{"formula": "uncovered (0001) face of ruthenium", "case": "surface Ru atom (bonded to 9 Ru, and to Hf of the adsorbate; level with the adsorbate-free surface's top heavy atom) beside intact adsorbed HfF4, adsorption density 0.99 nm⁻²", "xc": "PBEsol ΔSCF on r2SCAN+rVV10 geometries", "remark": "its lab check passed, but had no case like this", "Ru 3d5/2 core-electron binding energy (CEBE) from EF on a scale anchored to one measured line [eV]": 279.51, "ΔEB(Ru 3d5/2) relative to the substrate line [eV]": -0.48}